Computed values

Task: estimate the r²SCAN result for NaScGe2O6 pyroxene.
Answer: magnetic moment 0.00 μB/atom

Q: What does r²SCAN give for tetragonal NdIrSi3 (I4mm, tetragonal)?
A: The formation energy is -0.86 eV/atom.

Task: estimate the rev-vdW-DF2 result for TiGeO3 (R-3).
Answer: formation energy -2.42 eV/atom

Task: estimate the r²SCAN result for orthorhombic RhAuZn2 (Pmmm, orthorhombic).
Answer: volume 14.4 Å³/atom

Task: estimate the r²SCAN result for a (111)-oriented cubic Ni4Al3Si5 surface (P-43m, cubic).
Answer: barrier to splitting gaseous H2 in r2SCAN 0.17 eV, transition-state energy for splitting H2 in r2SCAN 0.17 eV and energy of H2's fragments side by side in r2SCAN -0.73 eV

Q: What does a learned potential, which relaxed it where DFT didn't give for orthorhombic Ba2ScRh3 (Immm, orthorhombic)?
A: The volume, as a learned potential alone relaxes it is 24.31 Å³ per atom, the formation energy, as a learned potential alone relaxes it is -0.301 eV per atom and the energy above rivals, as a learned potential alone relaxes it is 167 meV per atom.

Task: estimate the GGA-PBE result for trigonal V5Pt (P-3m1, trigonal).
Answer: formation energy -0.26 eV/atom

Q: What does VASP (PBEsol with hybrid band edges) give for GaSe, doped with 10^17.5 cm⁻³ Mg, grown at 700 °C with anion share 1 (remark: in holes, at the solubility limit)?
A: The log10 of the doping limit per cm³ is 15.43.